r2SCAN, harmonic predicts that ZnAl2S4 (P21) has a min. optical phonon freq. at Γ (DFT-r2SCAN, neg. if imag.) of 38 cm-1, a highest q = 0 phonon frequency from the analytic part of the r2SCAN dynamical matrix of 532 cm-1, a minimum r2SCAN phonon frequency at cell-doubling zone-boundary points (negative if imaginary) of 23 cm-1, a phonon ω_min (r2SCAN, negative if imaginary, else 0) of 0 cm-1, a maximum phonon frequency (r2SCAN) of 544 cm-1 and an average phonon frequency (r2SCAN) of 257 cm-1. r2SCAN, harmonic predicts that LiMgH3 (#148) has a min. optical phonon freq. at Γ (DFT-r2SCAN, neg. if imag.) of 186 cm-1, a highest q = 0 phonon frequency from the analytic part of the r2SCAN dynamical matrix of 1283 cm-1, a minimum r2SCAN phonon frequency at cell-doubling zone-boundary points (negative if imaginary) of 121 cm-1, a phonon ω_min (r2SCAN, negative if imaginary, else 0) of 0 cm-1, a maximum phonon frequency (r2SCAN) of 1297 cm-1 and an average phonon frequency (r2SCAN) of 689 cm-1. r2SCAN, harmonic gives LaMoN3 (#161) a min. optical phonon freq. at Γ (DFT-r2SCAN, neg. if imag.) of 93 cm-1, a highest q = 0 phonon frequency from the analytic part of the r2SCAN dynamical matrix of 942 cm-1, a minimum r2SCAN phonon frequency at cell-doubling zone-boundary points (negative if imaginary) of 72 cm-1, a phonon ω_min (r2SCAN, negative if imaginary, else 0) of 0 cm-1, a maximum phonon frequency (r2SCAN) of 942 cm-1 and an average phonon frequency (r2SCAN) of 354 cm-1. r2SCAN, harmonic gives Fe3Rh4In (#229) a min. optical phonon freq. at Γ (DFT-r2SCAN, neg. if imag.) of 89 cm-1, a highest q = 0 phonon frequency from the analytic part of the r2SCAN dynamical matrix of 273 cm-1, a minimum r2SCAN phonon frequency at cell-doubling zone-boundary points (negative if imaginary) of 71 cm-1, a phonon ω_min (r2SCAN, negative if imaginary, else 0) of 0 cm-1, a maximum phonon frequency (r2SCAN) of 273 cm-1 and an average phonon frequency (r2SCAN) of 171 cm-1. r2SCAN, harmonic gives Ni2B (#140) a min. optical phonon freq. at Γ (DFT-r2SCAN, neg. if imag.) of 159 cm-1, a highest q = 0 phonon frequency from the analytic part of the r2SCAN dynamical matrix of 498 cm-1, a minimum r2SCAN phonon frequency at cell-doubling zone-boundary points (negative if imaginary) of 123 cm-1, a phonon ω_min (r2SCAN, negative if imaginary, else 0) of 0 cm-1, a maximum phonon frequency (r2SCAN) of 568 cm-1 and an average phonon frequency (r2SCAN) of 306 cm-1. r2SCAN, harmonic predicts that δ-MoN (#186) has a min. optical phonon freq. at Γ (DFT-r2SCAN, neg. if imag.) of -106 cm-1, a highest q = 0 phonon frequency from the analytic part of the r2SCAN dynamical matrix of 646 cm-1, a minimum r2SCAN phonon frequency at cell-doubling zone-boundary points (negative if imaginary) of -69 cm-1, a phonon ω_min (r2SCAN, negative if imaginary, else 0) of -106 cm-1 and a maximum phonon frequency (r2SCAN) of 646 cm-1. r2SCAN, harmonic gives Zr2(CN2)N2 (P-3m1) a min. optical phonon freq. at Γ (DFT-r2SCAN, neg. if imag.) of 150 cm-1, a highest q = 0 phonon frequency from the analytic part of the r2SCAN dynamical matrix of 2106 cm-1, a minimum r2SCAN phonon frequency at cell-doubling zone-boundary points (negative if imaginary) of 22 cm-1, a phonon ω_min (r2SCAN, negative if imaginary, else 0) of 0 cm-1, a maximum phonon frequency (r2SCAN) of 2233 cm-1 and an average phonon frequency (r2SCAN) of 503 cm-1. r2SCAN, harmonic gives Al2W3N6 (Cm) a min. optical phonon freq. at Γ (DFT-r2SCAN, neg. if imag.) of 208 cm-1, a highest q = 0 phonon frequency from the analytic part of the r2SCAN dynamical matrix of 804 cm-1, a minimum r2SCAN phonon frequency at cell-doubling zone-boundary points (negative if imaginary) of 85 cm-1, a phonon ω_min (r2SCAN, negative if imaginary, else 0) of 0 cm-1, a maximum phonon frequency (r2SCAN) of 823 cm-1 and an average phonon frequency (r2SCAN) of 467 cm-1.